- amorphous InGaZnO_x (In/Ga/Zn molar ratio 1/4/1), O atom (bonded to 2 Ga and 1 Zn; 2.93 Å from the defect) at interstitial H (charge -1; as H on metal; nearest metals Ga at 1.6 Å, Ga at 2.5 Å, In at 2.7 Å, Ga at 2.9 Å and Ga at 3.4 Å): HSE06 on r2SCAN geometries (remark: such values missed their lab check; a learned potential made the glass; usually not the lowest form at this charge) ¹⁷O quadrupolar coupling constant C_Q 5.46 MHz
- Ga2O3 (amorphous), O atom (bonded to 3 Ga; 2.66 Å from the defect) at an O vacancy (charge 0; the missing O was bonded to 3 Ga; nearest metals Ga at 1.5 Å, Ga at 1.7 Å, Ga at 2.0 Å, Ga at 2.8 Å and Ga at 3.1 Å): HSE06 on r2SCAN geometries (remark: such values missed their lab check; a learned potential made the glass) ¹⁷O quadrupolar coupling constant C_Q 5.74 MHz